Computed values

| Formula | Symmetry | Case | Method | Remark | Result |
|---|---|---|---|---|---|
| Co5Se8 | No. 119 | - | DFT-HSE06 | - | density of states within about 0.4 eV of the Fermi level 0.327 states/eV per atom |
| Sn7Ge2Si5 | No. 44 | point defect Al_Sn (site 6 of 7), substitution level 1/14 | DFT-PBEsol | doubtful: it relaxed to a cell whose proportions differ from the given one's by over 8% | density of states within about 0.4 eV of the Fermi level 0.154 states/eV per atom |
| Co2Pt(100) surface | No. 12 | 15.4-Å-thick slab | DFT-PBEsol | - | mean distance to the nearest neighbour 2.500 Å; distance between the film's outermost nuclei 14.01 Å; shortest distance between two atoms 2.434 Å |
| Sc6ZnSe5(010) surface | No. 12 | 11.4-Å-thick slab | DFT-r2SCAN | - | work function 2.9 eV |
| CoNiCu4 | No. 156 | - | BEEF-vdW | - | net moment 0.4 μB/atom |
| SnSi6 | No. 160 | - | DFT-r2SCAN | - | lattice constant a 3.960 Å; lattice constant c 68.16 Å |
| ZrRhAs(010) surface | No. 62 | 7.8-Å-thick slab | DFT-HSE06 | doubtful: it includes the strain energy of another functional's geometry | surface energy 2.1 J/m2 |
| ordered Cd0.75Zn0.25S0.5Se0.5 | No. 35 | point defect Sb_Se, substitution level 1/8 | DFT-HSE06 | doubtful | computed widest gap near the Fermi level 0.773 eV |
| Mg3Cd3Zn2O8 | Amm2 | neutral Cd vacancy (site 1 of 2), 32-atom cell, from the pure elements | WC | doubtful: it includes the strain energy of another functional's geometry | defect formation energy 3.7 eV |
| Ta2PtCoCu2Al2 | No. 115 | - | HSEsol | - | volume 14 Å³/atom |
| K2AgAuC4 | No. 47 | - | rMS-RPBEl | doubtful: it includes the strain energy of another functional's geometry | energy of mixing from KAgC2 and KAuC2 in the P42/mmc structure -0.350 meV/atom |
| BaCoTaO5 | No. 15 | - | DFT-r2SCAN | - | energy of formation -2.6 eV/atom |
| NiI3 | No. 148 | 2D sheet, 2 ML | r2SCAN+rVV10 | - | spin polarisation near the Fermi level 86.24 %; largest spin moment on one atom 1.161 μB |
| La3Ni7Cu2 | No. 12 | point defect Co_Ni (6-fold site), substitution level 1/21 | DFT-r2SCAN | - | substitution energy 0.7 eV |
| In2GeSTe2 | No. 156 | neutral point defect V_In (next to 3 S and 3 Te), 24-atom supercell, elemental reference states | DFT-PBEsol | - | defect formation energy 0.2 eV |
| Pb2O3 (dilead trioxide) | No. 148 | point defect Sb_Pb (6-fold site), substitution level 1/16 | DFT-PBEsol | - | substitution energy -1.5 eV |